First-principles data

r²SCAN + SOC run on triclinic C15H14BrNO (space group P-1) finished: r²SCAN bandgap including SOC = 3.65 eV